Task: estimate the PBEsol result for RhGa₂ (space group Fm3̄m, No. 225).
Answer: D(E) averaged from about 0.2 eV below to about 0.2 eV above EF 0.479 states/eV per atom, mean Fermi speed 8.342 10⁵ m/s, arithmetic mean of the Voigt and Reuss shear moduli 23.86 GPa, isotropic Young's modulus in the Voigt–Reuss–Hill (VRH) scheme 67.58 GPa, elastic tensor component C11 157.6 GPa and elastic tensor component C12 123.0 GPa

Task: estimate the mBEEF result for Zr4RuAu (space group P4/mmm).
Answer: D(E) averaged from about 0.2 eV below to about 0.2 eV above EF 0.569 states/eV per atom

Q: What does PBEsol give for IrMn₃Ag₂ (space group Pm, No. 6) (-3% biaxial strain in the (001) plane, other dimensions held)?
A: The D(E) averaged from about 0.2 eV below to about 0.2 eV above EF is 0.741 states/eV per atom, the spin polarisation near the Fermi level is 2.39 %, the maximum atom-resolved spin moment is 3.450 μB, the E_strain is 26.51 meV atom⁻¹ and the average in-plane stress (tensile positive) is -10.50 GPa.

Q: What does r2SCAN give for FeCo3Al2 (space group P4/mmm) (+0.5% uniaxial strain along [001])?
A: The D(E) averaged from about 0.2 eV below to about 0.2 eV above EF is 0.258 states/eV per atom and the maximum atom-resolved spin moment is 3.124 μB.